| compound | space group | theory | remark | result |
|---|---|---|---|---|
| orthorhombic SnPb$_3$Te$_4$ | Cmmm | r2SCAN | - | lowest ω$_{opt}$(Γ) (< 0 if imaginary) -30.44 1/cm |
| tetragonal TaBaNO$_2$ | P4mm | r2SCAN | doubtful | harmonic mean of the directional hole effective masses 1.259 m0 |
| monoclinic Be$_2$Si$_2$AsP$_3$ | C2 | LDA | - | harmonic mean of the directional hole effective masses 0.281 m0; energy of mixing ΔE$_{mix}$ (reference states: BeSiP$_2$ and BeSiAs$_2$, both in space group I$\bar{4}$2d) 3.881 meV per atom |
| KAuICl | Cm | PBEsol | - | relative permittivity ε$_r$ (electronic contribution, averaged over directions) 2.687; long-wavelength index of refraction (isotropic average) 1.639 |